DFT results

[DFT-PBE] ScAlO3 (R3), R3 order with 50% unlike pairs (remark: doubtful: it includes the strain energy of another functional's geometry): energy relative to the R32 order with 75% unlike pairs = -8.021 meV/atom